First-principles data

r2SCAN predicts that Cu2LiP2Tb in P-3m1, no. 164 has a minimum Cu–P interatomic distance of 2.33 angstrom, a minimum Li–Cu interatomic distance of 2.55 angstrom and a minimum Tb–P interatomic distance of 2.88 angstrom.
r2SCAN gives CCsO in I4/mmm, no. 139 a shortest C–C distance of 1.24 angstrom, a minimum C–O interatomic distance of 1.29 angstrom and a minimum Cs–O interatomic distance of 2.98 angstrom.
r2SCAN predicts that OSY in Cmce, no. 64 has a shortest S–S distance of 2.09 angstrom and a minimum Y–O interatomic distance of 2.24 angstrom.
r2SCAN+rVV10 gives Br4Fr3Na in Cmmm, no. 65 a minimum Na–Br interatomic distance of 3.07 angstrom and a minimum Fr–Br interatomic distance of 3.54 angstrom.
r2SCAN predicts that CuFeS4 in P2/m has a shortest S–S distance of 2.07 angstrom, a minimum Fe–S interatomic distance of 2.26 angstrom and a minimum Cu–S interatomic distance of 2.41 angstrom.
r2SCAN+rVV10 gives C8H8ClNO in Cc, no. 9 a minimum H–N interatomic distance of 1.03 angstrom, a minimum C–H interatomic distance of 1.08 angstrom, a minimum C–O interatomic distance of 1.23 angstrom, a shortest C–C distance of 1.39 angstrom and a minimum C–Cl interatomic distance of 1.78 angstrom.
r2SCAN predicts that AgCa in Cmcm, no. 63 has a shortest Ag–Ag distance of 2.85 angstrom and a minimum Ca–Ag interatomic distance of 3.18 angstrom.
r2SCAN predicts that Ba3N3Os in P63/m, no. 176 has a minimum Os–N interatomic distance of 1.85 angstrom and a minimum Ba–N interatomic distance of 2.87 angstrom.
r2SCAN+rVV10 gives LiAgTeCl6 in P-31c a minimum Li–Cl interatomic distance of 2.54 angstrom, a minimum Te–Cl interatomic distance of 2.56 angstrom and a minimum Ag–Cl interatomic distance of 2.72 angstrom.
r2SCAN predicts that IrMn4W in F-43m, no. 216 has a shortest Mn–Mn distance of 2.36 angstrom, a minimum Mn–Ir interatomic distance of 2.78 angstrom and a minimum W–Mn interatomic distance of 2.79 angstrom.
r2SCAN predicts that C5Ni3Sc4 in C2/m, no. 12 has a shortest C–C distance of 1.35 angstrom, a minimum Ni–C interatomic distance of 1.76 angstrom and a minimum Sc–C interatomic distance of 2.16 angstrom.
r2SCAN gives B2Ru5Y2Zn in P4/mbm, no. 127 a minimum Ru–B interatomic distance of 2.22 angstrom, a minimum Ru–Zn interatomic distance of 2.67 angstrom and a minimum Y–B interatomic distance of 2.69 angstrom.